La/Sc co-substituted Sr3Ti2O7 (Ruddlesden-Popper phase, 2 La replacing Sr and 2 Sc replacing Ti in 2 f.u.), lowest arrangement found, stress-free, space group P-1, the ideal Ruddlesden-Popper cell's axes a ≤ b by r²SCAN+rVV10 (remark: this method missed its lab check) => soft TO mode frequency for E ∥ a 44 cm-1, ω_soft (E ∥ b) 44 cm-1, frequency of the c-polarised soft phonon 143 cm-1, fraction of the a-axis ionic permittivity due to the soft mode 0.41, b-axis soft-mode contribution normalized to the b-axis ionic dielectric constant 0.38, soft-mode fraction of the ionic dielectric constant along c 0.12
anatase TiO2 supercell of 8 formula units with 1 Sb substituting for Ti and 1 N for O, lowest-energy configuration found, zero stress, space group Cm, ideal anatase axes with a ≤ b by PBEsol (remark: the same calculation in r2SCAN+rVV10 missed its lab check) => soft TO mode frequency for E ∥ a 147 cm-1, ω_soft (E ∥ b) 241 cm-1, frequency of the c-polarised soft phonon 308 cm-1, fraction of the a-axis ionic permittivity due to the soft mode 0.11, b-axis soft-mode contribution normalized to the b-axis ionic dielectric constant 0.10, soft-mode fraction of the ionic dielectric constant along c 0.27